First-principles data

Calculations on orthorhombic Al<sub>4</sub>As<sub>4</sub>InN (No. 44) with DFT (r2SCAN) yield a mass per unit volume of 4.262 g/cm^3, a ⟨d<sub>NN</sub>⟩ of 2.258 Å, an a of 3.934 Å, a unit-cell edge length b of 19.40 Å, a lattice parameter c of 5.476 Å and an In-site bond length averaged over the 4 nearest neighbours of 2.475 Å.

Calculations on Rb2K2ZnBi2 (R-3m) with DFT (PBEsol) yield a mass per unit volume of 3.833 g/cm^3, a ⟨d<sub>NN</sub>⟩ of 3.176 Å, an a of 6.161 Å, a lattice parameter c of 28.96 Å and a Rb-site bond length averaged over the 6 nearest neighbours of 3.779 Å.

Calculations on monoclinic AgCu<sub>2</sub>In<sub>5</sub> (No. 8) with DFT (r2SCAN) yield a mass per unit volume of 8.147 g/cm^3, a ⟨d<sub>NN</sub>⟩ of 2.800 Å, an a of 9.380 Å, a unit-cell edge length b of 3.160 Å, a lattice parameter c of 11.38 Å and a lattice parameter β (conventional cell) of 102.0 degrees.

Calculations on Ag2GeO3 (Cc) with DFT (r2SCAN) yield a mass per unit volume of 6.217 g/cm^3, a ⟨d<sub>NN</sub>⟩ of 1.903 Å, an a of 5.738 Å, a unit-cell edge length b of 11.55 Å, a lattice parameter c of 5.606 Å and a lattice parameter β (conventional cell) of 104.6 degrees.

With DFT (PBEsol), we obtain for trigonal Mn<sub>6</sub>SSe<sub>4</sub>Te (No. 156) a mass per unit volume of 4.468 g/cm^3, a ⟨d<sub>NN</sub>⟩ of 2.498 Å, an a of 4.135 Å, a lattice parameter c of 20.21 Å and a Mn-site bond length averaged over the 4 nearest neighbours of 2.534 Å.

Calculations on monoclinic CaMgO<sub>7</sub>V<sub>2</sub> (No. 5) with hybrid DFT (HSE06) yield a mass per unit volume of 3.168 g/cm^3, a ⟨d<sub>NN</sub>⟩ of 1.777 Å, an a of 7.019 Å, a unit-cell edge length b of 8.787 Å, a lattice parameter c of 4.841 Å and a lattice parameter β (conventional cell) of 102.3 degrees.

With DFT (r2SCAN), we obtain for monoclinic Cd<sub>4</sub>GeHfO<sub>8</sub> (No. 12) a mass per unit volume of 7.286 g/cm^3, a ⟨d<sub>NN</sub>⟩ of 2.033 Å, an a of 11.29 Å, a unit-cell edge length b of 6.356 Å, a lattice parameter c of 6.280 Å and a lattice parameter β (conventional cell) of 123.0 degrees.

Calculations on monoclinic Ca<sub>2</sub>Ga<sub>3</sub>GeN<sub>4</sub>Sr<sub>2</sub> (No. 6) with DFT (PBEsol) yield a mass per unit volume of 4.891 g/cm^3, a ⟨d<sub>NN</sub>⟩ of 2.057 Å, an a of 7.345 Å, a unit-cell edge length b of 3.651 Å, a lattice parameter c of 7.510 Å and a lattice parameter β (conventional cell) of 90.18 degrees.

With DFT (r2SCAN), we obtain for hexagonal C<sub>3</sub>In<sub>5</sub>N (No. 186) a mass per unit volume of 6.871 g/cm^3, a ⟨d<sub>NN</sub>⟩ of 2.197 Å, an a of 3.707 Å and a lattice parameter c of 25.34 Å.

Calculations on PdGe (F-43m) with DFT (r2SCAN) yield a mass per unit volume of 6.864 g/cm^3, a ⟨d<sub>NN</sub>⟩ of 2.414 Å, an a of 5.575 Å and a d<sub>min</sub>(Pd–any atom) of 2.414 Å.

Calculations on tetragonal Br<sub>2</sub>Cl<sub>2</sub>CrRb<sub>2</sub> (No. 139) (magnetic moments reversed on every other (101) plane) with DFT (PBEsol) yield a mass per unit volume of 3.684 g/cm^3 and a ⟨d<sub>NN</sub>⟩ of 2.763 Å.

Calculations on hexagonal Ni<sub>5</sub>Ti (No. 194) with DFT (r2SCAN) yield a mass per unit volume of 8.253 g/cm^3, a ⟨d<sub>NN</sub>⟩ of 2.402 Å, an a of 4.586 Å, a lattice parameter c of 15.08 Å and a d<sub>min</sub>(Ni–any atom) of 2.245 Å.

Calculations on cubic CrIrTiZn (No. 216) (-3% strain applied along the [001] axis) with DFT (PBEsol) yield a mass per unit volume of 10.86 g/cm^3, a ⟨d<sub>NN</sub>⟩ of 2.610 Å, a shortest bond length from Zn to its first coordination sphere of 2.610 Å, a largest Zn–ligand distance in the first coordination shell of 2.610 Å and an average transverse strain of 1.124 %.

Calculations on rhombohedral Hf<sub>2</sub>N<sub>7</sub>Ti<sub>3</sub>W<sub>2</sub> (No. 160) with DFT (r2SCAN) yield a mass per unit volume of 11.18 g/cm^3, a ⟨d<sub>NN</sub>⟩ of 2.159 Å, an a of 3.070 Å, a lattice parameter c of 52.79 Å and a W-site bond length averaged over the 6 nearest neighbours of 2.180 Å.

Calculations on tetragonal O<sub>2</sub>Se<sub>2</sub>Sr<sub>2</sub>Zr (No. 139) with hybrid DFT (HSE06) yield a mass per unit volume of 5.275 g/cm^3, a ⟨d<sub>NN</sub>⟩ of 2.522 Å, an a of 4.233 Å, a lattice parameter c of 16.04 Å and an average distance from the Se site to the atoms in its nearest-neighbour shell of 2.707 Å.

Calculations on orthorhombic CrFe<sub>3</sub> (No. 59) with DFT (PBEsol) yield a mass per unit volume of 8.979 g/cm^3, a ⟨d<sub>NN</sub>⟩ of 2.404 Å, an a of 3.899 Å, a unit-cell edge length b of 4.899 Å, a lattice parameter c of 4.251 Å and a Fe-site bond length averaged over the 12 nearest neighbours of 2.430 Å.